| Formula | Symmetry | Method | V/N [A^3/atom] |
|---|---|---|---|
| orthorhombic Sr2IrCuIn4 | Amm2 | DFT-r2SCAN | 24.3 |
| orthorhombic Cr3NiB2 | Fmm2 | DFT-r2SCAN | 9.2 |